[HSEsol] Sn2InAg7Au2 [Amm2], neutral Ag on the Au site (Ag_Au), 36-site supercell: electronic density of states near the Fermi level (within about 0.4 eV) = 0.273 states/eV per atom
[HSE06] Ir3Cr2B5 [Imm2], neutral Ir on the Cr site (Ir_Cr), 50-site supercell: electronic density of states near the Fermi level (within about 0.4 eV) = 0.340 states/eV per atom
[HSE06] trichromium silicide (Cr3Si) [Pm-3n], Ta at the Cr position (Ta_Cr), 1-in-24 replacement: electronic density of states near the Fermi level (within about 0.4 eV) = 0.457 states/eV per atom
[r2SCAN+SOC] Sn3Pt12Ti [P4/mmm], Zn at the Sn position (Zn_Sn) (site 1 of 2), 1-in-6 replacement: electronic density of states near the Fermi level (within about 0.4 eV) = 0.394 states/eV per atom
[HSE03] Sr2PdAg [P21/m], neutral Ag vacancy, 32-atom cell: electronic density of states near the Fermi level (within about 0.4 eV) = 0.439 states/eV per atom
[r2SCAN] RuCo8 [I4/mmm]: electronic density of states near the Fermi level (within about 0.4 eV) = 0.785 states/eV per atom, DOS spin polarization near EF = -53.35 %, highest spin moment of any atom = 1.896 Bohr magnetons
[OFR2] Zn2AgY3 [P4/mmm]: electronic density of states near the Fermi level (within about 0.4 eV) = 0.796 states/eV per atom
[rVV10] Pt2SSe2Te [Pm]: electronic density of states near the Fermi level (within about 0.4 eV) = 0.304 states/eV per atom
[OFR2] Ga11In4GeP4Sb12 [Cm]: electronic density of states near the Fermi level (within about 0.4 eV) = 0.115 states/eV per atom
[r2SCAN-L] Zn2IrY3Mg3 [P31m], neutral interstitial C atom (C_i), 27-site supercell: electronic density of states near the Fermi level (within about 0.4 eV) = 0.797 states/eV per atom
[HSE06] Ga2MnBaGe [P2/m], Cd at the Ga position (Cd_Ga), 1-in-12 replacement: electronic density of states near the Fermi level (within about 0.4 eV) = 0.278 states/eV per atom
[r2SCAN] In3Rh2La2 [C2/m], Ga at the In position (Ga_In) (next to 2 In, 6 La and 4 Rh), Ga doping level: 16.7%: electronic density of states near the Fermi level (within about 0.4 eV) = 0.606 states/eV per atom
[HSE06] ThSi2-type yttrium disilicide, Sc at the Y position (Sc_Y), 1-in-10 replacement: electronic density of states near the Fermi level (within about 0.4 eV) = 0.332 states/eV per atom
[AM05] Ba8Sr6Ir [R-3], La substituting for Ba (12-fold site), 1 in 16: electronic density of states near the Fermi level (within about 0.4 eV) = 1.476 states/eV per atom
[r2SCAN+SOC] Zr4C2O [P-1]: electronic density of states near the Fermi level (within about 0.4 eV) = 0.321 states/eV per atom
[LDA] Ga2Sr2Ge [C2/m]: electronic density of states near the Fermi level (within about 0.4 eV) = 0.440 states/eV per atom
[PBEsol] Si5C7 [Pmm2], As substituting for Si (site 4 of 5), 1 in 20: electronic density of states near the Fermi level (within about 0.4 eV) = 0.120 states/eV per atom
[optB88-vdW] AlCu4Ti3 [Pmm2]: electronic density of states near the Fermi level (within about 0.4 eV) = 0.677 states/eV per atom
[PBEsol] Au3Cu5Sn8 [P3m1], neutral Au vacancy (site 1 of 3), 48-atom cell: electronic density of states near the Fermi level (within about 0.4 eV) = 0.353 states/eV per atom
[LDA] Cu3Ti5 [P4/mmm], Nb at the Ti position (Nb_Ti) (site 2 of 3), 1-in-20 replacement: electronic density of states near the Fermi level (within about 0.4 eV) = 1.006 states/eV per atom
[r2SCAN] Ti3NbRu3Co [Amm2], neutral Co vacancy, 32-atom cell: electronic density of states near the Fermi level (within about 0.4 eV) = 0.494 states/eV per atom, DOS spin polarization near EF = 28.77 %, total spin moment ms of the cell = 3.829 Bohr magnetons, highest spin moment of any atom = 1.571 Bohr magnetons
[r2SCAN+SOC] calcium digermanide (CaGe2) [P-3m1]: electronic density of states near the Fermi level (within about 0.4 eV) = 0.202 states/eV per atom
[HSE06] Pt2YSrP2 [P-3m1]: electronic density of states near the Fermi level (within about 0.4 eV) = 0.204 states/eV per atom
[vdW-DF2] Y3Zn [P4/mmm], neutral O interstitial, 32-atom cell: electronic density of states near the Fermi level (within about 0.4 eV) = 1.243 states/eV per atom